| Formula | Case | Method | Remark | Result |
|---|---|---|---|---|
| bare Mo(110) | reaction MoF6 → MoF5* + F* at a full inhibitor layer of acetic acid (bound by AcOH → C2H3O* + O* + ½ H2; 3.9 per nm²), 1.54 nm² cell | r²SCAN+rVV10 | not checked against measurements; other bonds change too | energy change of reaction from isolated reactants to adsorbed products -2.22 eV |
| bare amorphous HfO2 | reaction Mo(PhEt)2 → Mo(PhEt)* + PhEt (Mo(PhEt)2 = bis(ethylbenzene)molybdenum), 1.19 nm² cell | r²SCAN+rVV10 | this method missed its lab check on barriers; a higher saddle may lie on the way; a lower path may exist; an unconfirmed saddle; crowded by its periodic images; one patch of a glass that a learned potential made | E_a from the adsorbed state 1.72 eV |
| bare cubic TaN(100), distorted | reaction Ru(dmbd)(CO)3 → C9H9O3Ru* + H* (by C-H scission, on the surface's metal atoms; Ru(dmbd)(CO)3 = tricarbonyl(2,3-dimethylbutadiene)ruthenium), A = 1.54 nm², P = 10 Pa | transition-state theory on optB88-vdW//r²SCAN+rVV10 | r2SCAN+rVV10 missed its lab check on sticking probabilities; a structure isn't fully relaxed; includes a rearrangement of the surface; its electronic state is in doubt; other bonds change too; the adsorbed molecule has a nearly broken bond; the ideal slab's distortion is peculiar to this cell; with estimated vibrations | Arrhenius activation energy at 250 °C, relative to the adsorbed state 1.01 eV; log10[k(250 °C)/s⁻¹] for the adsorbed precursor state reacting 3.9 |
| clean (0001) surface of ruthenium | reaction NiCp2 → Ni(C5H5)* + C5H5* (NiCp2 = bis(cyclopentadienyl)nickel) at a full inhibitor layer of aniline (bound by aniline → C6H6N* + ½ H2; 1.9 per nm²), less one molecule per cell,, A = 1.57 nm², P = 10 Pa | transition-state theory on r²SCAN+rVV10 | not checked against measurements; a higher saddle may lie on the way; from a constrained structure, not a true saddle; with estimated vibrations | log10(r_net / s⁻¹) per site at 150 °C, competing reactions neglected 4.3; log10(r_net / s⁻¹) per site at 250 °C, competing reactions neglected 4.2; log10(r_net / s⁻¹) per site at 350 °C, competing reactions neglected 4.2 |
| clean (110) surface of copper | reaction C4H9S* → C4H8 + SH* at a full inhibitor layer of butanethiol (bound by BuSH → C4H9S* + ½ H2; 5.6 per nm²), 1.08 nm² supercell | transition-state theory on rev-vdW-DF2//r²SCAN+rVV10 | r2SCAN+rVV10 missed its lab check on layers' densities and losses; a surface atom is also pulled from its site; other bonds change too; with estimated vibrations | log10 of the reverse rate constant in s⁻¹ at 250 °C 7.6; Arrhenius activation energy for desorption of the gaseous product at 250 °C 0.45 eV; log10 of the rate coefficient for desorption of the gaseous product in s⁻¹ at 250 °C 12.8 |
| a-Al2O3 with a surface OH coverage of 7.2 per nm² | trimethylindium adsorbed on a full inhibitor layer of (dimethylamino)trimethylsilane (bound by SiMe3(NMe2) + H* → SiC3H9* + C2H7N; 2.7 per nm²), 1.11 nm² supercell | optB88-vdW//r²SCAN+rVV10 | not checked against measurements; one patch of a glass that a learned potential made; the slab has a lower form | molecular ΔE_ads (negative for binding) -0.83 eV |
| clean (100)-oriented TiN surface | reaction Mo(CO)6 → Mo(CO)5* + CO* at a full inhibitor layer of ethanol (bound by EtOH → C2H5O* + ½ H2; 6.7 per nm²), less one molecule per cell,, A = 1.78 nm², P = 10 Pa | transition-state theory on rev-vdW-DF2//r²SCAN+rVV10 | not checked against measurements; a product has no bond to the surface, and might desorb; with estimated vibrations | log10 of the reverse rate constant in s⁻¹ at 250 °C 8.8 |
| amorphous SiO2 with 4.1 OH per nm² | tricarbonyl(trimethylenemethane)ruthenium adsorbed on a full inhibitor layer of (dimethylamino)dimethyl(octyl)silane (bound by SiMe2(nOct)(NMe2) + H* → SiC10H23* + C2H7N; 2.8 per nm²), 1.45 nm² cell | r²SCAN+rVV10 | one patch of a glass that a learned potential made; the slab has a lower form | closest-contact distance r_min from adsorbate H to inhibitor H 2.16 Å; elevation of the precursor's Ru above the highest non-hydrogen atom of the undisturbed layer -4.1 Å; net QTAIM (Bader) charge of the adsorbed species -0.02 e |
| (2×1)-reconstructed Si(100) with each dimer capped by one NH2 and one H (NH2 groups all on the same side of the row) | reaction N-H* + Hf(NMe2)4 → N-Hf(NMe2)3* + HNMe2 (Hf(NMe2)4 = tetrakis(dimethylamido)hafnium) at a full inhibitor layer of butanethiol (bound by BuSH + NH2* → C4H9S* + NH3; 3.4 per nm²), less one molecule per cell,, A = 1.18 nm², P = 10 Pa | transition-state theory on optB88-vdW//r²SCAN+rVV10 | not checked against measurements; an unconfirmed saddle; the separated products may be too high; with estimated vibrations | log10(r_net / s⁻¹) per site at 150 °C, competing reactions neglected -4.2; log10(r_net / s⁻¹) per site at 250 °C, competing reactions neglected -4.7; log10(r_net / s⁻¹) per site at 350 °C, competing reactions neglected -5.0 |
| model native oxide of Mo: a-MoO3, 4.1 OH nm⁻² | reaction Ru(tmm)(CO)3 → Ru(tmm)(CO)2* + CO (Ru(tmm)(CO)3 = tricarbonyl(trimethylenemethane)ruthenium) at a full inhibitor layer of (dimethylamino)trimethylsilane (bound by SiMe3(NMe2) + H* → SiC3H9* + C2H7N; 2.7 per nm²), less one molecule per cell,, 1.46 nm² supercell | optB88-vdW//r²SCAN+rVV10 | not checked against measurements; from a constrained structure, not a true saddle; one patch of a glass that a learned potential made | shift of the transition-state energy by the inhibitor, inhibited less uninhibited surface, each at its best site 0.26 eV |
| clean (110) surface of tungsten | reaction [C4H9S]* + MoO2Cl2 → Cl* + [C4H9S]MoO2Cl* at a full inhibitor layer of butanethiol (bound by BuSH → C4H9S* + ½ H2; 6.1 per nm²), A = 1.48 nm², P = 10 Pa | transition-state theory on rev-vdW-DF2//r²SCAN+rVV10 | not checked against measurements; from a constrained structure, not a true saddle; the adsorbed precursor is ionized, so this holds only at about one per cell; the top may be a constrained point on the way into the layer; with estimated vibrations | log10(r_net / s⁻¹) per site at 250 °C, competing reactions neglected -20.6; log10(r_net / s⁻¹) per site at 400 °C, competing reactions neglected -16.2; log10(r_net / s⁻¹) per site at 550 °C, competing reactions neglected -13.3 |
| amorphous Si3N4 film surface with NH2 and NH site densities of 4.3 and 4.3 nm⁻², respectively | reaction N-H* + Ru(EtCp)2 → N-Ru(EtCp)* + EtCpH (Ru(EtCp)2 = bis(ethylcyclopentadienyl)ruthenium) at a full inhibitor layer of octylphosphonic acid (bound by OctPO3H2 + NH2* → PC8H18O3* + NH3; 4.3 per nm²), A = 1.16 nm², P = 10 Pa | transition-state theory on HSE06-D3(BJ)//r²SCAN+rVV10 | not checked against measurements; from a constrained structure, not a true saddle; its edge-sharing tetrahedra may be unusually reactive; one patch of a glass that a learned potential made; other bonds change too; the slab has a lower form; with estimated vibrations | log10[k(250 °C)/s⁻¹] for the adsorbed precursor state reacting -68.8 |